Computed values

| Formula | Symmetry | Method | Remark | Mixing energy relative to Co5Ga and Fe5Ga in the C2/m structure [meV per atom] |
|---|---|---|---|---|
| Fe-Co-Ga compound Fe4CoGa | Cm | MACE-MPA-0 (machine-learned potential) | doubtful: the cell and its end members may not have kept one structure | -13.49 |
| Fe-Co-Ga compound Fe2Co3Ga | C2/m | MACE-MPA-0 (machine-learned potential) | doubtful: the cell and its end members may not have kept one structure | -20.99 |